{"compound": "MgGa2V3O8", "space_group": "C2/m", "system": "(100) surface, ending in V2O4 over Ga, from the bulk band edges", "method": "r²SCAN", "E_vac − E_CBM [eV]": 3.8}